First-principles data

MACE-MPA-0 (machine-learned potential) run on CaMg2N2O8 (P-3) finished: shear modulus (Hill average) = 22.71 GPa, Young's modulus (Hill average) = 61.60 GPa, elastic constant C11 = 105.2 GPa, elastic constant C12 = 50.33 GPa, elastic constant C13 = 51.48 GPa, elastic constant C33 = 129.2 GPa
MACE-MPA-0 (machine-learned potential) run on Cd3Hg3S2Se4 (#1) finished: shear modulus (Hill average) = 13.09 GPa, Young's modulus (Hill average) = 35.52 GPa, highest zone-centre vibration of the computed cell = 243.4 cm⁻¹, energy of mixing from Cd3SSe2 and Hg3SSe2 in the Cc structure = -0.818 meV/atom, Poisson's ratio (Hill average) = 0.357, longitudinal speed of sound in a polycrystal = 3.075 km/s
GGA-PBEsol run on SrThBr6 (#148) finished: shear modulus (Hill average) = 5.82 GPa, Young's modulus (Hill average) = 14.78 GPa, elastic constant C11 = 17.19 GPa, elastic constant C12 = 5.22 GPa, elastic constant C13 = 8.36 GPa
PET-OMat-S (machine-learned potential) run on Ti6MoW3Al2 (I4mm) finished: shear modulus (Hill average) = 36.53 GPa, Young's modulus (Hill average) = 101.1 GPa, highest zone-centre vibration of the computed cell = 318.1 cm⁻¹, energy of mixing from Ti3Mo2Al and Ti3W2Al in the P4/mmm structure = 1.984 meV/atom, Poisson's ratio (Hill average) = 0.384, longitudinal speed of sound in a polycrystal = 4.789 km/s
EAM (force field) run on Ti2Ni5Pd (#139) finished: shear modulus (Hill average) = 42.03 GPa, Young's modulus (Hill average) = 113.4 GPa, highest zone-centre vibration of the computed cell = 327.5 cm⁻¹, energy of mixing from TiNi3 and TiPd3 in the Pm-3m structure = 33.19 meV/atom, Poisson's ratio (Hill average) = 0.349, longitudinal speed of sound in a polycrystal = 4.797 km/s
r²SCAN run on CuHg2InTe4 (#8) finished: shear modulus (Hill average) = 16.45 GPa, Young's modulus (Hill average) = 43.67 GPa, Poisson's ratio (Hill average) = 0.328, longitudinal speed of sound in a polycrystal = 3.049 km/s, transverse speed of sound in a polycrystal = 1.544 km/s, elastic Debye temperature = 161.0 K
PET-OMAD-S (machine-learned potential) run on LaRh2GeP (#107) finished: shear modulus (Hill average) = 67.98 GPa, Young's modulus (Hill average) = 173.4 GPa, elastic constant C11 = 218.3 GPa, elastic constant C12 = 102.1 GPa, elastic constant C13 = 90.62 GPa, elastic constant C33 = 168.5 GPa
PET-OMat-S (machine-learned potential) run on TaRuP (F-43m) finished: shear modulus (Hill average) = 54.37 GPa, Young's modulus (Hill average) = 149.2 GPa, elastic constant C11 = 239.1 GPa, elastic constant C12 = 172.0 GPa, elastic constant C44 = 75.10 GPa, Poisson's ratio (Hill average) = 0.372
GGA-PBEsol run on Cd4S2SeTe (#115) finished: shear modulus (Hill average) = 15.60 GPa, Young's modulus (Hill average) = 42.61 GPa, elastic constant C11 = 81.02 GPa, elastic constant C12 = 32.76 GPa, elastic constant C13 = 46.54 GPa
PET-OMat-S (machine-learned potential) run on Ir2RhPt (#25) finished: shear modulus (Hill average) = 149.3 GPa, Young's modulus (Hill average) = 381.4 GPa, Poisson's ratio (Hill average) = 0.278, longitudinal speed of sound in a polycrystal = 5.005 km/s, transverse speed of sound in a polycrystal = 2.778 km/s, elastic Debye temperature = 376.5 K
PET-OMat-S (machine-learned potential) run on Au2AgZn (#123) finished: shear modulus (Hill average) = 22.80 GPa, Young's modulus (Hill average) = 64.02 GPa, elastic constant C11 = 130.2 GPa, elastic constant C12 = 101.2 GPa, elastic constant C13 = 103.3 GPa, elastic constant C33 = 121.7 GPa
MACE-MPA-0 (machine-learned potential) run on Ti7NbC4 (#160) finished: shear modulus (Hill average) = 57.22 GPa, Young's modulus (Hill average) = 151.8 GPa, elastic constant C11 = 252.6 GPa, elastic constant C12 = 105.9 GPa, elastic constant C13 = 80.46 GPa, elastic constant C33 = 273.8 GPa